{"compound": "Mn₂AlSb", "space_group": "P2₁, No. 4", "system": "(100) surface plane, 4.9-Å-thick slab", "method": "MACE-MPA-0 (machine-learned potential)", "surface energy [J/m2]": 0.8}
{"compound": "Li₂TaNbO₆", "space_group": "R3, No. 146", "system": "neutral Ta monovacancy (V(Ta)), periodic cell with 40 atoms", "method": "PBEsol", "net spin moment of the cell [μB]": 5, "largest spin moment on one atom [μB]": 0.820}
{"compound": "In5Ga3N8", "space_group": "P-4", "system": "Ge substituting for Ga (site 2 of 2), 1 in 6", "method": "PBE", "calculated gap between filled and empty levels [eV]": 0.000}
{"compound": "Zr2SiGeO8", "space_group": "C2", "system": "neutral Zr vacancy (site 2 of 2), 24-atom cell, from the pure elements", "method": "PBEsol", "remark": "doubtful: it relaxed to a cell whose proportions differ from the given one's by over 8%", "formation energy [eV]": 16.7}